Computed values

Task: estimate the r2SCAN+rVV10 result for initially bare Cu(111), after adsorbing 18.2 S per nm² (0.66 nm² cell) (remark: a rebuilt layer, which a real surface needn't reach).
Answer: mean Bader charge before the modification (surface Cu bonded to 1 S of the added atoms) 0.02 e, mean Bader charge after the modification (surface Cu bonded to 1 S of the added atoms) 0.13 e, mean length of the intact back bonds to Cu before the modification (surface Cu bonded to 1 S of the added atoms) 2.515 Å and mean length of the intact back bonds to Cu after the modification (surface Cu bonded to 1 S of the added atoms) 2.537 Å